DFT results

[r2SCAN on r2SCAN+rVV10 geometries] fluorinated (001) surface of monoclinic HfO2 with a bridging F coverage of 7.6 nm⁻², surface Hf atom (bonded to 4 O and 2 F, and to F of the adsorbate; 1.0 Å below the adsorbate-free surface's top heavy atom) beside reacted ClF3 (split into ClF2 (on O) and F (on Hf)), coverage 0.95 per nm² (remark: one of several forms of this termination; the surface is metastable, as it has a lower form; other products may be lower): ground-state Bader charge of Hf = 2.72 e, Bader charge on core-ionised Hf, counting the hole's positive charge = 2.90 e